Task: estimate the DFT-HSE06 result for Cs2PdH3Cl (Amm2).
Answer: mean atomic volume 26.4 A^3/atom

Task: estimate the Hartree-Fock result for Ca2ZnO3 (C2/m, monoclinic).
Answer: calculated E_gap 13.12 eV